First-principles data

| Formula | Space group | Case | Method | (1/ρ)(dρ/dT) of the phonon-limited resistivity at room temperature in r2SCAN with any SOC correction [% per K] |
|---|---|---|---|---|
| TaW7 | P4/mmm | - | Ziman's formula (on r2SCAN's electron-phonon coupling, with PBEsol's spin-orbit correction) | 0.369 |
| ScTe | P6$_3$/mmc, #194 | - | Ziman's formula (on r2SCAN's electron-phonon coupling, with PBEsol's spin-orbit correction) | 0.357 |
| Sc4SbTe3 | P-3m1 | spin-orbit: if heavy | Ziman's formula (on r2SCAN's electron-phonon coupling, with PBEsol's spin-orbit correction) | 0.359 |
| Y5Ni2Bi | I4/mcm | - | Ziman's formula (on r2SCAN's electron-phonon coupling, with PBEsol's spin-orbit correction) | 0.341 |
| TaW3 | Immm | - | Ziman's formula (on r2SCAN's electron-phonon coupling, with PBEsol's spin-orbit correction) | 0.368 |
| Sn2Se3 | P-3m1 | - | Ziman's formula (on r2SCAN's electron-phonon coupling, with PBEsol's spin-orbit correction) | 0.342 |
| Sn$_2$InAgBa | I4mm, #107 | - | Ziman's formula (on r2SCAN's electron-phonon coupling, with PBEsol's spin-orbit correction) | 0.341 |
| TaGe | Pnma, #62 | spin-orbit: if heavy | Ziman's formula (on r2SCAN's electron-phonon coupling, with PBEsol's spin-orbit correction) | 0.343 |